Calculated properties

r²SCAN molecular dynamics run on Br/Si(100) at a coverage of 13.5 nm⁻² (substrate initially bare with p(2×2) buckled dimers), recoil ejection of SiBr3 from the surface, kick along the outward normal to the group SiBr3 as a whole, which has 1 Si-Si bond to the surface and whose Si lies 2.04 Å below the highest atom, 1.18 nm² cell at 0 K, one trajectory after a recoil of 2.562 eV, the departing fragment being the kicked atoms with any ligands that hung on them, less any that have broken away finished: rise of the departing fragment (at 739.12 fs) = 3.51 Å
r²SCAN molecular dynamics run on amorphous HfO2 with 6.7 OH per nm², then modified (added HF: 1.7 per nm²), recoil ejection of HfF(OH) from the surface, HfF(OH) given 10.69 eV along the outward surface normal as one unit, bound by 4 Hf-O bonds, Hf 2.06 Å beneath the top atom, 1.19 nm² cell, T = 0 K, one MD run, leaving fragment counted as the kicked atoms and any ligands that stayed on them, without those that detached (remark: may be off, as the trajectory didn't conserve energy well; a learned potential made the glass) finished: rise of the departing fragment (at 264.75 fs) = 3.50 Å, rise of the departing fragment (at 343.86 fs) = 4.00 Å